Computed values

* Al$_{4}$P$_{2}$BiSb in Pmm2, -1.2% axial strain in the [010] direction: PBE0 calculated bandgap 1.41 eV
* ScInN2 in Pmn21, +2.4% uniaxial strain along [001]: GW (G₀W₀@PBE) calculated bandgap 2.17 eV
* nickel chromium oxide (NiCrO$_{4}$) in Cmcm: PBE0 (remark: doubtful: the step to a band edge, which was taken from another method's bands, may not hold here) calculated bandgap 2.53 eV
* laitakarite (Bi$_{4}$Se$_{3}$) in R$\bar{3}$m, under biaxial strain of -0.8% in the (0001) plane: r²SCAN+rVV10 (remark: doubtful: so small a gap may close between the k-points) calculated bandgap 0.03 eV
* Al2Sc3N5 in C2/m: WC calculated bandgap 0.58 eV
* sodium sulfide (Na$_{2}$S$_{3}$) in Cmc2$_{1}$: HSE06@PBE calculated bandgap 2.14 eV
* titanium tungsten oxide (TiWO$_{5}$) in Pmn2$_{1}$, +1.5% shear, axes [010] and [100]: GGA-PBEsol calculated bandgap 0.71 eV
* HgSrPI in Pmm2, constrained to the SrHgPBr lattice: HSEsol calculated bandgap 1.10 eV